Calculated properties

Calculations on BaSrBiSbO6 [Cm] with r2SCAN yield a softest optical mode frequency at q = 0 (negative if unstable) of 35.56 cm-1, an average electronic part of the relative permittivity of 4.769 and a mean long-wavelength refractive index of 2.184.
Calculations on CaF2-type FeSi2 ((111) biaxial strain, ε = +1%) with HSE06 yield a softest optical mode frequency at q = 0 (negative if unstable) of 280.4 cm-1.